chemisorbed oxygen on Rh(111) dosed at 665 K with 270 L of O2 was studied in kinetic Monte Carlo on r²SCAN (VASP), where its O* coverage equals 0.53 ML.